Simulation summary

LDA run on BiInO₂Te in I4mm finished: average volume per atom = 18 Å³/atom
PBEsol run on TiVC₂ in P4/mmm finished: electronic density of states near the Fermi level (within about 0.2 eV) = 0.416 states/eV per atom, average Fermi velocity = 4.365 10⁵ m/s, isotropic shear modulus μ (Hill approximation) = 213.4 GPa, isotropic Young's modulus in the Voigt–Reuss–Hill (VRH) scheme = 516.2 GPa, second-order elastic constant C11 = 567.8 GPa, second-order elastic constant C12 = 189.3 GPa
r2SCAN run on Na₃As (trisodium arsenide) in Fm3̄m finished: computed minimum direct band gap = 0.850 eV
PBEsol run on MgHg₂Te₃ in I4̄m2, -2.4% uniaxial deformation along [110] finished: strain energy = 1.322 meV atom⁻¹, uniaxial stress (tension positive) = -0.499 GPa
PBE run on KNaTiO₃ in C2/c, +3% uniaxial deformation along [010] finished: computed VBM–CBM gap = 3.7 eV
PBEsol run on Pb2ZrTiO6 in Amm2, +1.5% biaxial strain in the (001) plane finished: hole effective mass mh* harmonically averaged over directions = 0.576 m0, strain energy = 3.706 meV atom⁻¹, average in-plane stress (tensile positive) = 3.151 GPa
MACE-MPA-0 (machine-learned potential) run on RuCoNiAl₆ in P3m1 finished: E_form = -0.4 eV atom⁻¹
PBE run on SrCaMoWO₈ in I4̄, +3% isotropic strain within the (001) plane finished: computed VBM–CBM gap = 3.7 eV
PBE+D3(BJ) run on α-caesium lead iodide in Pm3̄m finished: computed minimum direct band gap = 1.066 eV
PBE+rVV10L run on V₃Te₄ in C2/m finished: electronic density of states near the Fermi level (within about 0.2 eV) = 0.720 states/eV per atom, degree of spin polarisation around EF = 13.36 %, largest local magnetic moment (spin contribution) = 1.725 μ_B
PBE run on Sc₇GaN₈ in P6̄m2 finished: computed VBM–CBM gap = 0.8 eV
PBEsol run on TiNiSi₂ in P4/mmm, +2.4% uniaxial deformation along [001] finished: average volume per atom = 13 Å³/atom
AM05 run on C54 niobium disilicide (remark: doubtful: it includes the strain energy of another functional's geometry) finished: E_form = -0.7 eV atom⁻¹; vs measured: NbSi2 (P6222): formation enthalpy = -138.2 kJ/mol
PET-OMAD-S (machine-learned potential) run on In3GaSb4 in R3m (remark: without LO-TO splitting) finished: ω_max(Γ) = 201 cm^-1
PBE run on Zr2Ti3N5 in C2/m, +1.5% biaxial strain in the (001) plane finished: average volume per atom = 11 Å³/atom
GFN1-xTB (tight binding) run on GaAlAs₂ in P3m1, +1.5% isotropic strain within the (0001) plane finished: average volume per atom = 23 Å³/atom
LDA run on PbGe in R3̄m finished: average volume per atom = 26 Å³/atom
vdW-DF-C09 run on NbReS2Se2 in P3m1 finished: net spin moment = 0.0 μ_B/atom
LDA run on SrCaZrTiO6 in I-4, +2% uniaxial strain along [100] finished: computed minimum direct band gap = 2.831 eV
PBEsol run on RuW₇ in Im3̄m finished: average volume per atom = 15 Å³/atom
rSCAN run on ReMnAl2Pb2 in P-4m2 finished: electronic density of states near the Fermi level (within about 0.2 eV) = 0.291 states/eV per atom, degree of spin polarisation around EF = -24.50 %, largest local magnetic moment (spin contribution) = 3.293 μ_B
PBEsol run on Al₈P₃As₅ in Pm finished: minimum first-shell distance around Al = 2.368 Å, longest Al bond length in the first coordination shell = 2.463 Å
optB86b-vdW run on RuCoNi2Ge4 in Pm, +3% biaxial strain in the (001) plane, other dimensions held finished: electronic density of states near the Fermi level (within about 0.4 eV) = 0.485 states/eV per atom
PBEsol run on γ-lithium metaaluminate, +0.8% isotropic strain within the (001) plane finished: out-of-plane strain normal to (001) = -0.648 %